Simulation summary

With DFT-HSE06, we obtain for selenium replacing oxygen (Se_O) in monoclinic HfO2 in P21/c (at the 4e position with 3 Hf and 1 O nearest neighbours, average bond length 2.19 Å, with elemental reservoirs) (remark: not checked against measurements) a defect formation energy at mid-gap of 6.60 eV, a favored charge state for the Fermi level at the gap center of 0.00 e, an energy of formation for net charge +4 with the electron chemical potential at the VBM of -1.08 eV, an energy of formation for net charge +2 with the electron chemical potential at the VBM of 2.08 eV, an energy of formation for net charge 0 with the electron chemical potential at the VBM of 6.60 eV and an energy of formation for net charge -2 with the electron chemical potential at the VBM of 17.92 eV. With DFT-HSE06, we obtain for the titanium interstitial (Ti_i) in B1 MgO (chemical potentials referenced to the elemental phases) (remark: a lower state may be missing; a hybrid suits this metal reservoir poorly; not checked against measurements) a defect formation energy at mid-gap of 6.67 eV, a favored charge state for the Fermi level at the gap center of 3 e, an energy of formation for net charge +3 with the electron chemical potential at the VBM of -3.14 eV, an energy of formation for net charge +2 with the electron chemical potential at the VBM of 1.01 eV, an energy of formation for net charge +1 with the electron chemical potential at the VBM of 5.94 eV and an energy of formation for net charge 0 with the electron chemical potential at the VBM of 12.15 eV. With rev-vdW-DF2 with HSE06 band edges, we obtain for palladium on a lattice site (Pd_Ge) in diamond-cubic Ge in Fd-3m (chemical potentials referenced to the elemental phases) (remark: an unsure finite-size correction; not checked against measurements) a defect formation energy at mid-gap of 0.54 eV and a favored charge state for the Fermi level at the gap center of 0.00 e. Calculations on interstitial H in 2H-WS2 in P63/mmc (with the pure elements as reservoirs) with r2SCAN+rVV10 with HSE06 band edges (remark: not checked against measurements) yield a defect formation energy at mid-gap of 1.65 eV and a favored charge state for the Fermi level at the gap center of 1 e.